Calculated properties

a free-standing (111) film of 5 cation layers cut from polar orthorhombic (Pca21) Hf0.5Zr0.5O2, polar axis c, Hf and Zr in alternate planes, with 2 × (OH⁻ added on the positive face and H⁺ added on the negative face) per 45 Å² cell
functional: r2SCAN on r2SCAN+rVV10 geometries
remark: not checked against measurements; it may have no barrier to the lower form; sensitive to the arrangement of H; only metastable
vacuum-level shift on going from the negatively to the positively polarised face: 0.28 eV

a free-standing (0001) film of 3 cation layers cut from wurtzite (P63mc) GaN, 2×2 cell, with 3 × (F⁻ added on the positive face and H⁺ added on the negative face) per 35 Å² cell
functional: PBEsol on r2SCAN+rVV10 geometries
remark: not checked against measurements; sensitive to the arrangement of H
vacuum-level shift on going from the negatively to the positively polarised face: 3.15 eV